Simulation summary

Q: What does rev-vdW-DF2 give for CH2NC* → CHNC* + H* on Mo(111) (remark: this method missed its lab check)?
A: The activation barrier from the adsorbed reactant is 0.39 eV.

Q: What does r2SCAN+rVV10//rev-vdW-DF2 give for the reaction Rh(MeCp)(chd)* → Rh(cyclo[CH2CHCHCHCHCH])(MeCp)* + H* on Rh(211) (chd: 1,3-cyclohexadiene) (remark: the same calculation in rev-vdW-DF2 missed its lab check; DFT didn't follow the whole path; the slab's lower magnetic state isn't used)?
A: The activation barrier from the adsorbed reactant is 0.11 eV and the energy of the transition state relative to the gas-phase reactant is -3.59 eV.

Task: estimate the optB88-vdW//rev-vdW-DF2 result for CH3CHCH2* → CH3CHCH* + H* on Ru(10-15) (remark: the same calculation in rev-vdW-DF2 missed its lab check).
Answer: activation barrier from the adsorbed reactant 0.55 eV and energy of the transition state relative to the gas-phase reactant -1.20 eV

Q: What does rev-vdW-DF2 give for the elementary step *SiH → *H + *Si on Ir(211) (remark: this method missed its lab check)?
A: The activation barrier from the adsorbed reactant is 0.26 eV.